Calculated properties

AgNiCl3 [R3c] by r2SCAN => volume 19.8 Å³ per atom
barium gold aluminum germanide (Ba2AuAlGe2) [Imm2] by PBE => formation energy -0.59 eV per atom